Rh3Pt [I4/mmm] | HSE06 hybrid DFT | near-Fermi-level density of states (DOS, window half-width ≈ 0.2 eV): 0.985 states/eV per atom | mean carrier speed at the Fermi energy: 5.405 10⁵ m/s
Fe5Pt2PdNi2 [Pmmm, no. 47], (110) facet, d_slab = 6.4 Å | r2SCAN meta-GGA | near-Fermi-level density of states (DOS, window half-width ≈ 0.2 eV): 0.693 states/eV per atom | spin polarization near E_F: -58.53 % | maximum site-projected spin moment: 3.290 μ_B
ZrTaSi, thin (001)-oriented layer, film thickness ~7 Å, plane indexed on the ordered lattice, Nb replacing the outermost Zr atoms | DFT (PBEsol) | near-Fermi-level density of states (DOS, window half-width ≈ 0.2 eV): 0.563 states/eV per atom
NiSe, (110) film, about 9 Å thick, with S for the outermost Se | HSE06 hybrid DFT | near-Fermi-level density of states (DOS, window half-width ≈ 0.2 eV): 0.601 states/eV per atom
Ti3Co2 [P4/mmm, no. 123] | DFT (PBEsol) (remark: doubtful: two programs disagree under PBEsol) | near-Fermi-level density of states (DOS, window half-width ≈ 0.2 eV): 1.033 states/eV per atom
Zr4GaSnC2 [P-6m2, no. 187], (11-20) facet, d_slab = 6.6 Å | DFT (PBEsol) | near-Fermi-level density of states (DOS, window half-width ≈ 0.2 eV): 0.696 states/eV per atom
Nb4VSn2 [R-3m] | DFT (PBEsol) | near-Fermi-level density of states (DOS, window half-width ≈ 0.2 eV): 0.751 states/eV per atom | spin polarization near E_F: 29.60 % | arithmetic mean of the Voigt and Reuss shear moduli: 67.05 GPa | isotropic Young's modulus in the Voigt–Reuss–Hill (VRH) scheme: 176.0 GPa | elastic constant C11: 255.9 GPa | elastic constant C12: 126.7 GPa
Cu7Zn2 [P-62m, no. 189], (10-10) facet, d_slab = 6.0 Å | HSE06 hybrid DFT | near-Fermi-level density of states (DOS, window half-width ≈ 0.2 eV): 0.277 states/eV per atom
FeZn2 [I4/mmm, no. 139] | mBEEF | near-Fermi-level density of states (DOS, window half-width ≈ 0.2 eV): 0.384 states/eV per atom | mean carrier speed at the Fermi energy: 6.304 10⁵ m/s | spin polarization near E_F: -33.05 % | maximum site-projected spin moment: 2.779 μ_B
Nb2Ru3In [P4/mmm, no. 123], (110) facet, d_slab = 9.0 Å | r2SCAN meta-GGA | near-Fermi-level density of states (DOS, window half-width ≈ 0.2 eV): 0.506 states/eV per atom
TiNb [P4/mmm], (110) surface, 7.2 Å film | DFT (PBEsol) | near-Fermi-level density of states (DOS, window half-width ≈ 0.2 eV): 1.710 states/eV per atom
TaMo [P4/nmm, no. 129], (100) facet, d_slab = 4.8 Å | HSE12s (remark: doubtful) | near-Fermi-level density of states (DOS, window half-width ≈ 0.2 eV): 0.946 states/eV per atom
Y2FeGa6 [Fm-3m, no. 225], (111) facet, d_slab = 14.8 Å | HSE06 hybrid DFT | near-Fermi-level density of states (DOS, window half-width ≈ 0.2 eV): 0.210 states/eV per atom | spin polarization near E_F: 17.60 % | maximum site-projected spin moment: 2.805 μ_B
Pd4Ni5 [I4/mmm, no. 139] | r2SCAN meta-GGA | near-Fermi-level density of states (DOS, window half-width ≈ 0.2 eV): 1.133 states/eV per atom | spin polarization near E_F: -77.77 % | maximum site-projected spin moment: 0.956 μ_B
Zr2RuGe2 [P4/mbm, no. 127], (100) facet, d_slab = 16.1 Å | DFT (PBEsol) | near-Fermi-level density of states (DOS, window half-width ≈ 0.2 eV): 0.556 states/eV per atom
La3Rh2PtSn3 [P-62m, no. 189] | DFT (PBEsol) | near-Fermi-level density of states (DOS, window half-width ≈ 0.2 eV): 0.587 states/eV per atom | arithmetic mean of the Voigt and Reuss shear moduli: 43.85 GPa | isotropic Young's modulus in the Voigt–Reuss–Hill (VRH) scheme: 115.7 GPa | elastic constant C11: 153.3 GPa | elastic constant C12: 75.24 GPa | elastic constant C13: 83.82 GPa